First-principles data

Hf2Zr2CN3 (space group P4/mmm), constrained to the Hf2Nb2CN3 lattice; PBEsol; average nearest-neighbor distance 2.227 angstrom; mean Zr-site bond distance (CN = 6) 2.231 angstrom
HfMoNi6 (space group P-6m2); PBEsol (remark: without LO-TO splitting); highest Γ-point phonon frequency 267 cm-1
Hf2GaC (space group P63/mmc); WC; DOS near EF (about ±0.2 eV) 0.293 states/eV per atom
Sc3HfNb2P6 (space group C2/m); PET-OMAD-S (machine-learned potential); compression modulus 128 GPa
Mg2TaN3 (space group C2/m); PBEsol; ΔEf -1.21 eV per atom
ScAsS3 (space group R3c); PET-OMat-S (machine-learned potential) (remark: without LO-TO splitting); highest Γ-point phonon frequency 357 cm-1
In3Ga2Al2As7 (space group I-4m2); PBEsol; compression modulus 64 GPa
Pb2SnSTe2 (space group P3m1), +1.6% biaxial strain in the (0001) plane, other dimensions held; r2SCAN; E_strained − E_unstrained 4.582 meV per atom; average of the two in-plane principal stresses (tension taken as positive) 1.408 GPa
Sb2S3 (space group P-1); r²SCAN+D3(BJ); ΔEf -0.35 eV per atom; vs measured: Sb2S3 (Pnma): formation enthalpy = -141.8 kJ/mol, or -0.2939 eV/atom (298 K)
Ag2PdPt5 (space group Amm2); PET-OMAD-S (machine-learned potential); average volume per atom 15.3 A^3/atom
Sc2Zr2Cu (space group I4/mmm); PBEsol; ΔEf -0.09 eV per atom
Y2SnN (space group R-3m); PBEsol; c13 59.80 GPa; c33 192.5 GPa; c44 59.19 GPa; Drude plasma energy ħω_p averaged over directions 3.883 eV; Drude ħω_p (ab-plane component) 4.523 eV; direction-averaged ρλ 21.85 10⁻¹⁶ Ω m²
BaSr2ZrAl2O9 (space group P-3m1), (0001) biaxial strain, ε = -0.5%; LDA; DOS near EF (about ±0.4 eV) 0.631 states/eV per atom
BaRaPdO3 (space group C2/c); PET-MAD-S 1.6 (machine-learned potential); G_Hill 43.04 GPa; E_Hill 111.1 GPa; maximum zone-centre vibrational frequency of the computational cell 555.5 cm-1; ν_VRH 0.291; polycrystalline longitudinal sound velocity 4.279 km/s; aggregate shear-wave velocity VS 2.323 km/s
Sr3TiSn2O9 (space group P-3m1); HSE06; hole effective mass (harmonic mean over directions) 1.053 m₀; G_Hill 104.5 GPa; E_Hill 261.5 GPa; c11 312.5 GPa; c12 106.3 GPa; c13 108.9 GPa
KLiMg2As2 (space group P4mm); PBEsol; average volume per atom 24.7 A^3/atom
MgAl2O4 (space group Cmcm), uniaxially strained by +0.75% along [100]; HSE06; calculated bandgap 7.09 eV
Ti2Co (space group I4/mmm), at a pressure of 4 GPa; r2SCAN; total magnetic moment per atom 0.18 μB per atom
Mg3TaRh4 (space group R-3m); PET-MAD-S 1.6 (machine-learned potential); average volume per atom 15.0 A^3/atom
NbCo4Al (space group F-43m), uniaxially strained by +1.5% along [001]; MACE-MPA-0 (machine-learned potential); softest optical mode frequency at q = 0 (negative if unstable) 14.10 cm-1
Hf4AlPC2 (space group P-6m2); HSE06; ΔEf -0.99 eV per atom
ordered AuIn0.5Ga0.5S2 (space group I-4); optB88-vdW; softest optical mode frequency at q = 0 (negative if unstable) -34.79 cm-1
Ru2NiAl3 (space group P-3m1); PBEsol; softest optical mode frequency at q = 0 (negative if unstable) 187.2 cm-1
AuNiSn (space group P4/nmm), constrained to the CuNiSn lattice; SCAN; calculated bandgap 0.00 eV
Cs3AgO (space group P63/mmc); r2SCAN; average volume per atom 40.6 A^3/atom
NaICl6 (space group R-3); vdW-DF-C09 (remark: doubtful); hole effective mass (harmonic mean over directions) 2.293 m₀
Ti2SnO6 (space group P-31m); revTPSS; ΔEf -2.55 eV per atom
ZnCd3S2Te2 (space group Cm); HSE06; calculated smallest valence-to-conduction band gap at the same k-point 1.419 eV
Hf3Al4B2 (space group R32); PBEsol; compression modulus 137 GPa
YPd2Ga (space group Fm-3m); PET-OMAD-S (machine-learned potential); ΔEf -0.82 eV per atom
Li3Hg2In3Te8 (space group P-4); PBE0; calculated bandgap 2.20 eV
Na2RuBr6 (space group R-3); r²SCAN+rVV10; softest optical mode frequency at q = 0 (negative if unstable) -178.9 cm-1